DFT results

Calculations on [CrOF₄(H₂O)](aq) (octahedral, S = 0) with B3LYP-D4/C-PCM with 12 explicit outer waters yield a mean length of the Cr–F bonds of 1.763 Å, an average Cr–O distance to the oxo ligands of 1.533 Å, a mean Cr–O(water) bond distance of 2.190 Å, a number of H-bonds donated by the solute to the outer waters of 2 and a n_HB accepted from outer-shell waters of 2.
With B3LYP-D4/C-PCM with 12 explicit outer waters, we obtain for [CrF₂(OH)(H₂O)₃](aq) (S = 3/2 state in an octahedral environment) a mean length of the Cr–F bonds of 1.917 Å, a mean chromium–oxygen distance for coordinated OH⁻ of 1.939 Å, a mean Cr–O(water) bond distance of 2.036 Å, a number of H-bonds donated by the solute to the outer waters of 6 and a n_HB accepted from outer-shell waters of 6.
With B3LYP-D4/C-PCM with 12 explicit outer waters, we obtain for [CrOF₄(OH)]- in aqueous media (octahedral, S = 0) (remark: a relaxation didn't converge; a species often fell apart among outer waters) a mean length of the Cr–F bonds of 1.869 Å, an average Cr–O distance to the oxo ligands of 1.535 Å, a mean chromium–oxygen distance for coordinated OH⁻ of 1.749 Å, a number of H-bonds donated by the solute to the outer waters of 0.00 and a n_HB accepted from outer-shell waters of 6.